Computed values

r2SCAN+rVV10 gives Li3SbSe4 [I-42m, No. 121] an effective mass of electrons in the (001) plane of 0.68 mₑ and an electron effective mass along [001] of 1.6 mₑ.

r²SCAN predicts that Na3PaU2N6 [C2/m, No. 12] has an effective electron mass in the b direction of 4.3 mₑ, an electron effective mass m_e* along the a direction of 4.5 mₑ and an effective electron mass along c* of 49 mₑ.

r2SCAN+rVV10 predicts that Mg2TeI2 [R-3m] has an effective mass of electrons in the (001) plane of 0.30 mₑ and an electron effective mass along [001] of 0.93 mₑ.

r2SCAN+rVV10 gives C6H6NO8PrS [P-1, No. 2] an effective electron mass at 5° to the c direction of 2.6 mₑ and a m_e* at 21° from [1−10] of 25 mₑ.

r²SCAN gives LaNdCu2O2S2 [P4mm, No. 99] an effective mass of electrons in the (001) plane of 0.44 mₑ and an electron effective mass along [001] of 2.7 mₑ.

r2SCAN+U gives NaFePO4 [Pnma] an effective electron mass in the b direction of 4.9 mₑ, an electron effective mass along [001] of 25 mₑ and an electron effective mass m_e* along the a direction of 28 mₑ.

r2SCAN+rVV10 predicts that C15H16O5 [P-1] has an electron effective mass at 14° from the a axis of 4.0 mₑ and a m_e* at 3° from [11−1] of 14 mₑ.

r²SCAN predicts that Li2AgPdF6 [P1, No. 1] has a m_e* at 16° from [01−1] of 3.0 mₑ, a m_e* at 9° from [111] of 4.5 mₑ and a m_e* (21° from a*) of 19 mₑ.

r²SCAN gives Sr2Al2O5 [Ima2, No. 46] an electron effective mass m_e* along the a direction of 0.49 mₑ, an effective electron mass in the b direction of 0.51 mₑ and an electron effective mass along [001] of 0.54 mₑ.

r²SCAN gives ZnCN2 (zinc carbodiimide) [I-42d, No. 122] an effective mass of electrons in the (001) plane of 0.76 mₑ and an electron effective mass along [001] of 0.82 mₑ.

r²SCAN predicts that Li3GaAs2 [Ibam, No. 72] has an effective electron mass in the b direction of 0.28 mₑ, an electron effective mass along [001] of 0.38 mₑ and an electron effective mass m_e* along the a direction of 0.41 mₑ.

r2SCAN+rVV10 predicts that C18H24CdN10O6 [P-1, No. 2] has a m_e* at 9° from [11−1] of 25 mₑ.

r²SCAN gives SnP2O6 [Cc] an electron effective mass m_e* at 21° from the (001) normal of 0.90 mₑ, an effective mass of electrons in the [10−1] direction of 1.9 mₑ and an effective electron mass in the b direction of 2.6 mₑ.

r2SCAN+rVV10 predicts that ordered KNa0.5Li0.5Se [Ibam, No. 72] has an effective electron mass in the b direction of 0.28 mₑ, an electron effective mass m_e* along the a direction of 0.29 mₑ and an electron effective mass along [001] of 0.30 mₑ.

r2SCAN+U gives NaSr3FeO6 [R-3c] an effective mass of electrons in the (001) plane of 5.8 mₑ and an electron effective mass along [001] of 5.4 mₑ.

r²SCAN predicts that CuGaHfSe3 [Cmcm, No. 63] has an electron effective mass m_e* along the a direction of 0.20 mₑ, an electron effective mass along [001] of 2.9 mₑ and an effective electron mass in the b direction of 3.6 mₑ.

r²SCAN gives K2CuCdF6 [P4/mmm, No. 123] an effective mass of electrons in the (001) plane of 18 mₑ and an electron effective mass along [001] of 27 mₑ.

r²SCAN predicts that NaTmMo2O8 [I-4] has an effective mass of electrons in the (001) plane of 1.6 mₑ and an electron effective mass along [001] of 25 mₑ.

r²SCAN gives NaSr2DyF8 [I-4m2, No. 119] an effective mass of electrons in the (001) plane of 0.55 mₑ and an electron effective mass along [001] of 0.54 mₑ.

r²SCAN gives CsTlHg2F8 [P2/m, No. 10] a m_e* (9° from a*) of 0.61 mₑ, an effective electron mass in the b direction of 0.83 mₑ and an effective electron mass at 9° to the c direction of 1.1 mₑ.

r2SCAN+rVV10 gives As2Se3 (diarsenic triselenide) [P21/m, No. 11] a m_e* (6° from a*) of 0.12 mₑ, an effective electron mass in the b direction of 0.19 mₑ and an effective electron mass at 6° to the c direction of 1.0 mₑ. In the lab, As2Se3 (phase not stated) shows an electron mass of 0.36 m_e.

r2SCAN+rVV10 predicts that C13H19ClO3 [P-1] has a m_e* at 10° from [101] of 37 mₑ.

r2SCAN+rVV10 gives YIn3Se4 [R-3m, No. 166] an effective mass of electrons in the (001) plane of 0.63 mₑ and an electron effective mass along [001] of 4.6 mₑ.

r²SCAN predicts that Sr3VO6 [Cmc21, No. 36] has an electron effective mass along [001] of 2.5 mₑ.